DFT results

| Compound | Symmetry | Case | Theory | Result |
|---|---|---|---|---|
| Ba4GeO6 | R-3c | - | a learned potential, on slabs that it relaxed and DFT didn't | ⟨γ⟩_Wulff (MLIP-relaxed slabs, not DFT-relaxed) 0.65 J m-2; area fraction of the dominant facet family in the Wulff shape (MLIP-relaxed slabs, no DFT relaxation) 51 %; flatness of the equilibrium crystal shape from slabs relaxed with a machine-learning potential rather than DFT 1; Wulff shape elongation (MLIP-relaxed slabs, no DFT relaxation) 1.5; Wulff shape sphericity (MLIP-relaxed slabs, no DFT relaxation) 0.92 |
| Al6Ba4O13 | I-43m, cubic | - | a learned potential, on slabs that it relaxed and DFT didn't | ⟨γ⟩_Wulff (MLIP-relaxed slabs, not DFT-relaxed) 1.35 J m-2; area fraction of the dominant facet family in the Wulff shape (MLIP-relaxed slabs, no DFT relaxation) 40 %; flatness of the equilibrium crystal shape from slabs relaxed with a machine-learning potential rather than DFT 1; Wulff shape elongation (MLIP-relaxed slabs, no DFT relaxation) 1; Wulff shape sphericity (MLIP-relaxed slabs, no DFT relaxation) 0.98 |
| AlAs4Li | F222, orthorhombic | - | a learned potential, on slabs that it relaxed and DFT didn't | ⟨γ⟩_Wulff (MLIP-relaxed slabs, not DFT-relaxed) 0.70 J m-2; area fraction of the dominant facet family in the Wulff shape (MLIP-relaxed slabs, no DFT relaxation) 31 %; flatness of the equilibrium crystal shape from slabs relaxed with a machine-learning potential rather than DFT 1.67; Wulff shape elongation (MLIP-relaxed slabs, no DFT relaxation) 1.14; Wulff shape sphericity (MLIP-relaxed slabs, no DFT relaxation) 0.90 |
| KSc21Te32 | P2/m, monoclinic | - | a learned potential, on slabs that it relaxed and DFT didn't | ⟨γ⟩_Wulff (MLIP-relaxed slabs, not DFT-relaxed) 0.26 J m-2; area fraction of the dominant facet family in the Wulff shape (MLIP-relaxed slabs, no DFT relaxation) 71 %; flatness of the equilibrium crystal shape from slabs relaxed with a machine-learning potential rather than DFT 4.73; Wulff shape elongation (MLIP-relaxed slabs, no DFT relaxation) 1.09; Wulff shape sphericity (MLIP-relaxed slabs, no DFT relaxation) 0.61 |
| Hg3Mg5 | P63/mcm, hexagonal | face: (0 0 1) | a learned potential, on slabs that it relaxed and DFT didn't | ⟨γ⟩_Wulff (MLIP-relaxed slabs, not DFT-relaxed) 0.86 J m-2; area fraction of the dominant facet family in the Wulff shape (MLIP-relaxed slabs, no DFT relaxation) 24 %; flatness of the equilibrium crystal shape from slabs relaxed with a machine-learning potential rather than DFT 1.21; Wulff shape elongation (MLIP-relaxed slabs, no DFT relaxation) 1; Wulff shape sphericity (MLIP-relaxed slabs, no DFT relaxation) 0.97; {001} contribution to the surface area of the equilibrium crystal shape (ECS), from slabs optimized with an ML potential rather than DFT 0.00 % |
| Bi6Se16Zr5 | C2/m, monoclinic | - | a learned potential, on slabs that it relaxed and DFT didn't | ⟨γ⟩_Wulff (MLIP-relaxed slabs, not DFT-relaxed) 0.44 J m-2; area fraction of the dominant facet family in the Wulff shape (MLIP-relaxed slabs, no DFT relaxation) 38 %; flatness of the equilibrium crystal shape from slabs relaxed with a machine-learning potential rather than DFT 1.64; Wulff shape elongation (MLIP-relaxed slabs, no DFT relaxation) 1.09; Wulff shape sphericity (MLIP-relaxed slabs, no DFT relaxation) 0.88 |
| Cu2GeSe4Sr | P3121, trigonal | face: (1 0 0) | a learned potential, on slabs that it relaxed and DFT didn't | ⟨γ⟩_Wulff (MLIP-relaxed slabs, not DFT-relaxed) 0.56 J m-2; area fraction of the dominant facet family in the Wulff shape (MLIP-relaxed slabs, no DFT relaxation) 43 %; flatness of the equilibrium crystal shape from slabs relaxed with a machine-learning potential rather than DFT 1.01; Wulff shape elongation (MLIP-relaxed slabs, no DFT relaxation) 1; Wulff shape sphericity (MLIP-relaxed slabs, no DFT relaxation) 0.94; {100} contribution to the surface area of the equilibrium crystal shape (ECS), from slabs optimized with an ML potential rather than DFT 2 % |
| niobium nitride | P-62m, hexagonal | - | a learned potential, on slabs that it relaxed and DFT didn't | ⟨γ⟩_Wulff (MLIP-relaxed slabs, not DFT-relaxed) 3.07 J m-2; area fraction of the dominant facet family in the Wulff shape (MLIP-relaxed slabs, no DFT relaxation) 45 %; flatness of the equilibrium crystal shape from slabs relaxed with a machine-learning potential rather than DFT 1.2; Wulff shape elongation (MLIP-relaxed slabs, no DFT relaxation) 1; Wulff shape sphericity (MLIP-relaxed slabs, no DFT relaxation) 0.96 |
| LuAlO3 | Pnma | - | a learned potential, on slabs that it relaxed and DFT didn't | ⟨γ⟩_Wulff (MLIP-relaxed slabs, not DFT-relaxed) 1.93 J m-2; area fraction of the dominant facet family in the Wulff shape (MLIP-relaxed slabs, no DFT relaxation) 51 %; flatness of the equilibrium crystal shape from slabs relaxed with a machine-learning potential rather than DFT 1.04; Wulff shape elongation (MLIP-relaxed slabs, no DFT relaxation) 1.04; Wulff shape sphericity (MLIP-relaxed slabs, no DFT relaxation) 0.94 |
| Nd5GaGe2O13 | P21/m | - | a learned potential, on slabs that it relaxed and DFT didn't | ⟨γ⟩_Wulff (MLIP-relaxed slabs, not DFT-relaxed) 1.34 J m-2; area fraction of the dominant facet family in the Wulff shape (MLIP-relaxed slabs, no DFT relaxation) 17 %; flatness of the equilibrium crystal shape from slabs relaxed with a machine-learning potential rather than DFT 1.1; Wulff shape elongation (MLIP-relaxed slabs, no DFT relaxation) 1.11; Wulff shape sphericity (MLIP-relaxed slabs, no DFT relaxation) 0.94 |
| bismuth titanate | I-43d, cubic | - | a learned potential, on slabs that it relaxed and DFT didn't | ⟨γ⟩_Wulff (MLIP-relaxed slabs, not DFT-relaxed) 0.75 J m-2; area fraction of the dominant facet family in the Wulff shape (MLIP-relaxed slabs, no DFT relaxation) 99 %; flatness of the equilibrium crystal shape from slabs relaxed with a machine-learning potential rather than DFT 1; Wulff shape elongation (MLIP-relaxed slabs, no DFT relaxation) 1; Wulff shape sphericity (MLIP-relaxed slabs, no DFT relaxation) 0.91 |
| F3NaPd | Pnma, orthorhombic | - | a learned potential, on slabs that it relaxed and DFT didn't | ⟨γ⟩_Wulff (MLIP-relaxed slabs, not DFT-relaxed) 0.20 J m-2; area fraction of the dominant facet family in the Wulff shape (MLIP-relaxed slabs, no DFT relaxation) 58 %; flatness of the equilibrium crystal shape from slabs relaxed with a machine-learning potential rather than DFT 2.61; Wulff shape elongation (MLIP-relaxed slabs, no DFT relaxation) 1.21; Wulff shape sphericity (MLIP-relaxed slabs, no DFT relaxation) 0.74 |